DFT results

[r2SCAN+rVV10 on r2SCAN geometries] F-modified Si(100) (13.5 F atoms/nm² added to the clean p(2×2) buckled-dimer surface), recoil ejection of SiF3 from the surface, COM kick to SiF3 along the outward normal, 1 Si-Si bond to slab, group's Si at depth 1.24 Å from topmost atom, A_cell = 1.18 nm², T = 0 K (remark: the same calculation in r2SCAN missed its lab check on differences between elements' cohesive energies): unrelaxed removal energy of neutral SiF3 (all atoms fixed) = 3.40 eV